DFT results

At the LAK with a full core hole on r²SCAN geometries level, an O atom (neighbours Ga at 1.87 Å (which has 4 O), Zn at 2.09 Å (3 O), In at 2.09 Å (6 O); 3.26 Å from the defect) at an O vacancy (charge 0; the missing O was bonded to 2 Ga and 1 Zn; nearest metals Ga at 2.3 Å, Zn at 2.7 Å, Ga at 3.1 Å, Ga at 3.2 Å and Zn at 3.5 Å) in InGaZnO₄ in the amorphous state (1 eV line broadening, absolute energy scale set by the measured peak of ZnO) (remark: not checked against measurements; a learned potential made the glass; includes a lasting rearrangement of the glass) shows an O K-edge absorption cross section at the 1st of 2 peaks of 1.35 Mb and an oxygen K-edge photoabsorption cross section at peak 2 of 2 of 0.75 Mb.